{"formula": "HfSSe/Mo0.25W0.75Se2 vdW heterojunction", "xc": "r2SCAN+rVV10 with HSE06 band edges", "remark": "this method failed a lab check: barrier for holes", "hole barrier from the lower sheet into the upper [eV]": 0.821}
{"formula": "PtTeS/CdPSe3 vdW heterojunction", "xc": "r2SCAN+rVV10 with HSE06 band edges", "remark": "this method failed a lab check: barrier for holes", "hole barrier from the lower sheet into the upper [eV]": 0.124}
{"formula": "GaSe/SnS2 vdW heterojunction", "xc": "r2SCAN+rVV10 with HSE06 band edges", "remark": "this method failed a lab check: barrier for holes", "hole barrier from the lower sheet into the upper [eV]": -1.018}
{"formula": "ZrS2/WSe2 vdW heterojunction", "xc": "r2SCAN+rVV10 with HSE06 band edges", "remark": "this method failed a lab check: barrier for holes", "hole barrier from the lower sheet into the upper [eV]": 1.683}
{"formula": "HfSe3/HfS3 vdW heterojunction", "xc": "r2SCAN+rVV10 with HSE06 band edges", "remark": "this method failed a lab check: barrier for holes", "hole barrier from the lower sheet into the upper [eV]": -0.864}
{"formula": "arsenene on Sb2Te2Se", "xc": "r2SCAN+rVV10 with HSE06 band edges", "remark": "this method failed a lab check: barrier for holes", "hole barrier from the lower sheet into the upper [eV]": 0.452}
{"formula": "WSi2N4/MoSi2N4 vdW heterojunction", "xc": "r2SCAN+rVV10 with HSE06 band edges", "remark": "this method failed a lab check: barrier for holes", "hole barrier from the lower sheet into the upper [eV]": -0.293}
{"formula": "PtSSe/PtTe2 vdW heterojunction", "xc": "r2SCAN+rVV10 with HSE06 band edges", "remark": "this method failed a lab check: barrier for holes", "hole barrier from the lower sheet into the upper [eV]": 1.400}
{"formula": "HfS3 on SnS", "xc": "r2SCAN+rVV10 with HSE06 band edges", "remark": "this method failed a lab check: barrier for holes", "hole barrier from the lower sheet into the upper [eV]": 1.371}
{"formula": "WSe2/MoSeS vdW heterojunction", "xc": "r2SCAN+rVV10 with HSE06 band edges", "remark": "this method failed a lab check: barrier for holes", "hole barrier from the lower sheet into the upper [eV]": -1.017}
{"formula": "ZrSSe/ZrSe2 vdW heterojunction", "xc": "r2SCAN+rVV10 with HSE06 band edges", "remark": "this method failed a lab check: barrier for holes", "hole barrier from the lower sheet into the upper [eV]": 0.334}
{"formula": "SbI3/phosphorene vdW heterojunction", "xc": "r2SCAN+rVV10 with HSE06 band edges", "remark": "this method failed a lab check: barrier for holes", "hole barrier from the lower sheet into the upper [eV]": 1.050}